DFT results

According to RPBE on rescaled r2SCAN geometries, a free-standing 1.29 nm diameter [100] nanowire of NiAl in Pm-3m (32 atoms per repeat, as Al16Ni16) (remark: not checked against measurements) has an excess energy with respect to bulk at 0 K of 0.432 eV/atom and a (E − E_bulk)/A at 0 K (A the nominal surface area) of 1.84 J m-2.

At the PBEsol on rescaled r2SCAN geometries level, a free-standing (100) nanofilm (thickness 3.04 nm) of Cu in Fm-3m (17-atomic-layer-thick film) (remark: not checked against measurements) shows an excess energy with respect to bulk at 0 K of 0.083 eV/atom and a (E − E_bulk)/A at 0 K (A the nominal surface area) of 1.78 J m-2.

According to PBEsol on rescaled r2SCAN geometries, a free-standing (001) nanofilm (thickness 0.99 nm) of Ru2Si in Pnma (16 atomic planes, both surfaces ending in Si 0.24 Å above the adjacent Ru plane as cut) (remark: not checked against measurements) has an energy per atom relative to the bulk crystal at 0 K (excess atoms referenced to diamond-structure Si) of 0.337 eV/atom and a surface energy per nominal area at 0 K (excess atoms referenced to diamond-cubic Si) of 2.06 J m-2.

At the DFT (r2SCAN) level, a free-standing 0.55 nm diameter [100] nanowire of Al in Fm-3m (6 atoms per repeat) (remark: not checked against measurements; partly reconstructed from the ideal cut) shows an excess energy with respect to bulk at 0 K of 0.910 eV/atom and a (E − E_bulk)/A at 0 K (A the nominal surface area) of 1.27 J m-2.

At the PBEsol on rescaled r2SCAN geometries level, a free-standing (110) nanofilm (thickness 1.79 nm) of W in Im-3m (8-atomic-layer-thick film) (remark: not checked against measurements) shows an excess energy with respect to bulk at 0 K of 0.393 eV/atom and a (E − E_bulk)/A at 0 K (A the nominal surface area) of 3.58 J m-2.

At the PBEsol on rescaled r2SCAN geometries level, a freestanding NW (wire axis ∥ [001], D = 1.03 nm) of WSi2 in I4/mmm (W16Si32 per period, 48 atoms in total) (remark: not checked against measurements) shows an excess energy with respect to bulk at 0 K of 0.867 eV/atom and a (E − E_bulk)/A at 0 K (A the nominal surface area) of 2.66 J m-2.

According to DFT (r2SCAN), a free-standing (111) nanofilm (thickness 0.24 nm) of Al3Sc in Pm-3m (thickness of 1 atomic plane) (remark: not checked against measurements) has an excess energy with respect to bulk at 0 K of 1.136 eV/atom and a (E − E_bulk)/A at 0 K (A the nominal surface area) of 1.26 J m-2.

According to RPBE on rescaled r2SCAN geometries, a free-standing (110) nanofilm (thickness 3.01 nm) of CoSi2 in Fm-3m (16-atomic-layer-thick film) (remark: not checked against measurements) has an excess energy with respect to bulk at 0 K of 0.082 eV/atom and a (E − E_bulk)/A at 0 K (A the nominal surface area) of 1.54 J m-2.

According to PBEsol on rescaled r2SCAN geometries, a freestanding NW (wire axis ∥ [111], D = 0.44 nm) of Ir in Fm-3m (7 atoms/cell) (remark: not checked against measurements) has an excess energy with respect to bulk at 0 K of 3.023 eV/atom and a (E − E_bulk)/A at 0 K (A the nominal surface area) of 3.74 J m-2.

At the DFT (r2SCAN) level, a freestanding NW (wire axis ∥ [001], D = 0.63 nm) of MoSi2 in I4/mmm (Mo6Si12 per period, 18 atoms in total) (remark: not checked against measurements) shows an excess energy with respect to bulk at 0 K of 1.242 eV/atom and a (E − E_bulk)/A at 0 K (A the nominal surface area) of 2.33 J m-2.

According to PBEsol on rescaled r2SCAN geometries, a free-standing (110) nanofilm (thickness 1.13 nm) of CuAl2 in I4/mcm (11 atomic planes, both surfaces ending in Al 0.77 Å above the adjacent Cu plane as cut) (remark: not checked against measurements) has a formation energy per atom relative to the bulk compound at 0 K (chemical potential of excess atoms taken from copper metal) of 0.180 eV/atom and an excess energy per unit nominal surface area at 0 K with metallic copper as the reference for surplus atoms of 1.13 J m-2.

At the RPBE on rescaled r2SCAN geometries level, a free-standing (110) nanofilm (thickness 1.16 nm) of Ag in Fm-3m (8-atomic-layer-thick film) (remark: not checked against measurements) shows an excess energy with respect to bulk at 0 K of 0.130 eV/atom and a (E − E_bulk)/A at 0 K (A the nominal surface area) of 0.66 J m-2.

At the DFT (r2SCAN) level, a free-standing (110) nanofilm (thickness 1.35 nm) of Rh in Fm-3m (10-atomic-layer-thick film) (remark: not checked against measurements; magnetic here, unlike the bulk, perhaps spuriously) shows an excess energy with respect to bulk at 0 K of 0.330 eV/atom and a (E − E_bulk)/A at 0 K (A the nominal surface area) of 2.59 J m-2.

According to DFT (r2SCAN), a free-standing 1.8 nm thick (111) film of RhAl in Pm-3m (21 atomic layers, both faces Al-terminated) (remark: not checked against measurements) has a formation energy per atom relative to the bulk compound at 0 K (chemical potential of excess atoms taken from aluminum metal) of 0.147 eV/atom and an excess energy per unit nominal surface area at 0 K with metallic aluminum as the reference for surplus atoms of 1.61 J m-2.

According to PBEsol on rescaled r2SCAN geometries, a free-standing (110) nanofilm (thickness 0.69 nm) of PtAl in P213 (12-atomic-layer slab with two Al-terminated surfaces, each cleaved 0.65 Å above the underlying mixed Al–Pt layer) (remark: not checked against measurements) has an excess energy with respect to bulk at 0 K of 0.518 eV/atom and a (E − E_bulk)/A at 0 K (A the nominal surface area) of 1.98 J m-2.

At the RPBE on rescaled r2SCAN geometries level, a free-standing (100) nanofilm (thickness 1.16 nm) of Ta in Im-3m (7-atomic-layer-thick film) (remark: not checked against measurements) shows an excess energy with respect to bulk at 0 K of 0.469 eV/atom and a (E − E_bulk)/A at 0 K (A the nominal surface area) of 2.36 J m-2.

At the DFT (r2SCAN) level, a free-standing (100) nanofilm (thickness 0.64 nm) of TiN in Fm-3m (3-atomic-layer-thick film) (remark: not checked against measurements) shows an excess energy with respect to bulk at 0 K of 0.274 eV/atom and a (E − E_bulk)/A at 0 K (A the nominal surface area) of 1.47 J m-2.

According to RPBE on rescaled r2SCAN geometries, a free-standing (111) nanofilm (thickness 1.24 nm) of NiSi2 in Fm-3m (12 atomic planes, both surfaces ending in Si 0.78 Å above the adjacent Ni plane as cut) (remark: not checked against measurements) has an excess energy with respect to bulk at 0 K of 0.120 eV/atom and a (E − E_bulk)/A at 0 K (A the nominal surface area) of 0.88 J m-2.

At the RPBE on rescaled r2SCAN geometries level, a freestanding NW (wire axis ∥ [100], D = 0.79 nm) of Nb in Im-3m (9 atoms/cell) (remark: not checked against measurements) shows an excess energy with respect to bulk at 0 K of 1.235 eV/atom and a (E − E_bulk)/A at 0 K (A the nominal surface area) of 2.12 J m-2.

At the DFT (r2SCAN) level, a free-standing 0.8 nm diameter [2-1-10] nanowire of Ru in P63/mmc (10 atoms per repeat) (remark: not checked against measurements; magnetic here, unlike the bulk, perhaps spuriously) shows an excess energy with respect to bulk at 0 K of 1.420 eV/atom and a (E − E_bulk)/A at 0 K (A the nominal surface area) of 3.35 J m-2.

At the DFT (r2SCAN) level, a free-standing (110) nanofilm (thickness 0.85 nm) of IrAl in Pm-3m (4-atomic-layer-thick film) (remark: not checked against measurements) shows an excess energy with respect to bulk at 0 K of 0.421 eV/atom and a (E − E_bulk)/A at 0 K (A the nominal surface area) of 2.13 J m-2.

At the PBEsol on rescaled r2SCAN geometries level, a free-standing 0.77 nm diameter [111] nanowire of Au in Fm-3m (19 atoms per repeat) (remark: not checked against measurements; partly reconstructed from the ideal cut) shows an excess energy with respect to bulk at 0 K of 0.732 eV/atom and a (E − E_bulk)/A at 0 K (A the nominal surface area) of 1.32 J m-2.

At the RPBE on rescaled r2SCAN geometries level, a free-standing (100) nanofilm (thickness 0.33 nm) of TiSi in Pnma (4 atomic planes, both surfaces ending in Ti 0.86 Å above the adjacent Si plane as cut) (remark: not checked against measurements) shows an excess energy with respect to bulk at 0 K of 1.209 eV/atom and a (E − E_bulk)/A at 0 K (A the nominal surface area) of 2.09 J m-2.

At the PBEsol on rescaled r2SCAN geometries level, a freestanding NW (wire axis ∥ [2-1-10], D = 0.81 nm) of Os in P63/mmc (10 atoms/cell) (remark: not checked against measurements) shows an excess energy with respect to bulk at 0 K of 1.779 eV/atom and a (E − E_bulk)/A at 0 K (A the nominal surface area) of 4.13 J m-2.